With r2SCAN, we obtain for CaCuIn6 (space group P4/mmm) an interband imaginary permittivity ε″ at 0.5 eV of 90, an interband imaginary permittivity ε″ at 0.75 eV of 57, an interband imaginary permittivity ε″ at 1 eV of 47, an interband imaginary permittivity ε″ at 1.25 eV of 36, an interband imaginary permittivity ε″ at 1.5 eV of 46 and an interband imaginary permittivity ε″ at 2 eV of 29.